{"formula": "ordered Mg0.5Zn0.5GeO3", "sg": "Cm", "xc": "PBE", "remark": "doubtful: it includes the strain energy of another functional's geometry", "formation energy referenced to the Cm phases of MgGeO3 and ZnGeO3 [meV/atom]": 9.359}